DFT results

When TiRhP (space group Pnma) is calculated with r²SCAN, the heat of formation is -1.25 eV atom⁻¹.

We ran r²SCAN on Li3MgNi4O8 (space group P2/m) and found that its heat of formation is -1.67 eV atom⁻¹.

When Tl5Fe3O7 (space group P1) is calculated with r²SCAN, the heat of formation is -1.15 eV atom⁻¹.

We ran r2SCAN+U+rVV10 on MoO(OH)2·H2O (space group Pc) and found that its heat of formation is -1.32 eV atom⁻¹.

We ran r²SCAN on MnCo4B2P (space group I4/mcm) and found that its heat of formation is -0.28 eV atom⁻¹.

We ran r²SCAN on TiMoSn (space group P6_3/mmc) and found that its heat of formation is -0.08 eV atom⁻¹.

We ran GGA-PBE on CsRuO4 (space group I41/a) and found that its heat of formation is -1.18 eV atom⁻¹.

We ran r2SCAN+U on FeInGe2O7 (space group C2) and found that its heat of formation is -1.85 eV atom⁻¹.